Simulation summary

Crystal  System  Theory  net μ_spin per cell [μB]  Largest on-site spin moment [μB]
low cristobalite (O2Si)  Nb(Si) center, 12.5% Nb doping  PBEsol  1  0.404